Calculated properties

We ran GGA-PBEsol on monoclinic Cs$_{2}$AuAlH$_{6}$ (space group Cm, #8) and found that its volume is 20 Å³/atom.
When tetragonal ScTaAg (space group P4/nmm, #129) is calculated with HSE, the calculated band gap is 0.0 eV.
We ran HSE on tetragonal Ga$_{2}$GeS (space group I-42d, #122) and found that its formation energy is -0.4 eV/atom.
When trigonal PbZnTe$_{2}$ (space group P3m1, #156) is calculated with rVV10, the elastic constant C44 is 5.96 GPa and the Poisson's ratio (Hill average) is 0.316.
We ran GGA-PBEsol on tetragonal HfZrTi$_{2}$As$_{2}$ (space group I4mm, #107) and found that its formation energy is -1.0 eV/atom.
When triclinic CuAgAl$_{2}$Se$_{2}$Te$_{2}$ (space group P1, #1) is calculated with HSE, the mean distance from Ag to its 4 nearest neighbours is 2.713 Å.
We ran r²SCAN on orthorhombic MgNb$_{2}$O$_{5}$ (space group Cmcm, #63) and found that its density is 4.268 g/cm³, its mean distance to the nearest neighbour is 1.907 Å, its lattice constant a is 3.923 Å, its lattice constant b is 10.15 Å, its lattice constant c is 11.34 Å and its mean distance from the Nb site to its first shell of neighbours is 1.754 Å.
We ran GGA-PBEsol on NaSrBi (space group F-43m) and found that its volume is 38 Å³/atom.